First-principles data

Task: estimate the vdW-DF-C09 result for Au$_3$AsSe$_4$ (space group I$\bar{4}$2m).
Answer: density of states within about 0.2 eV of the Fermi level 0.512 states/eV per atom

Task: estimate the DFT (PBEsol) result for Bi$_2$FeAlO$_6$ (space group P4/mmm) (pressure: 6 GPa) (remark: doubtful).
Answer: largest spin moment on one atom 1.820 μB

Q: What does PBE0@PBE give for Li6NbAsO8 (space group P2) (+3% uniaxial strain along [010], other dimensions held)?
A: The theoretical band gap is 5.84 eV.

Task: estimate the PET-OMat-S (machine-learned potential) result for AlGa2N3 (space group Imm2) (remark: without LO-TO splitting).
Answer: highest zone-center phonon 687 cm⁻¹

Q: What does DFT (PBE) give for HfZr2NbO8 (space group I-4)?
A: The lattice constant a is 5.102 Å, the lattice constant c is 10.49 Å, the density is 7.080 g/cm³, the mean distance to the nearest neighbour is 2.032 Å, the shortest distance from Nb to its first shell of neighbours is 1.975 Å and the longest distance from Nb to its first shell of neighbours is 1.975 Å.

Task: estimate the DFT (PBEsol) result for CuIn (space group P$\bar{3}$m1).
Answer: density of states within about 0.2 eV of the Fermi level 0.356 states/eV per atom

Task: estimate the DFT (PBEsol) result for Mg$_2$HfSiO$_6$ (space group Cc) (remark: doubtful).
Answer: hole mass (harmonic mean over directions) 2.815 m_e

Q: What does DFT (PBE) give for Zr$_4$Si$_3$Ge (space group P2/m)?
A: The formation energy is -0.58 eV per atom.

Q: What does DFT (PBE) give for Pd2Ir2GeSi3 (space group Pm)?
A: The density is 10.26 g/cm³, the mean distance to the nearest neighbour is 2.441 Å, the lattice constant a is 5.519 Å, the lattice constant b is 3.582 Å, the lattice constant c is 6.178 Å and the β of the conventional cell is 90.65 °.

Task: estimate the r2SCAN meta-GGA result for a 2D sheet of ZrTe$_5$.
Answer: work function 4.46 eV

Task: estimate the DFT (PBE) result for Cr2PAs (space group Pmn21) (+1% uniaxial strain along [010]).
Answer: spin polarisation near the Fermi level 33.97 %, largest spin moment on one atom 0.899 μB, energy relative to the unstrained cell 0.486 meV/atom and uniaxial stress, positive in tension 1.676 GPa

Q: What does DFT (PBE) give for InSc$_5$N$_6$ (space group R32) (remark: without LO-TO splitting)?
A: The highest zone-center phonon is 613 cm⁻¹.

Q: What does DFT (PBEsol) give for CSi$_3$ (space group P3m1)?
A: The density is 2.756 g/cm³, the mean distance to the nearest neighbour is 2.020 Å, the lattice constant a is 3.369 Å, the lattice constant c is 5.900 Å and the mean distance from the C site to its 4 nearest neighbours is 1.991 Å.

Task: estimate the PET-OMat-S (machine-learned potential) result for Fe5CoNi4 (space group P2/m) (+0.5% biaxial strain in the (001) plane).
Answer: volume 11.3 Å³ per atom

Task: estimate the r2SCAN meta-GGA result for YNbO$_4$ (space group P2$_1$) (ε = +2.25% along [001], all other strain components zero).
Answer: theoretical smallest direct gap 3.482 eV
When unstrained YNbO4 (C2/c) is measured, the optical gap is 4.3 eV (luminescence excitation spectrum).

Task: estimate the PET-OMat-S (machine-learned potential) result for Hf$_2$ZrCN$_2$ (space group P$\bar{3}$m1) (ε_[0001] = +3%, uniaxial).
Answer: energy relative to the unstrained cell 10.87 meV/atom and uniaxial stress, positive in tension 9.785 GPa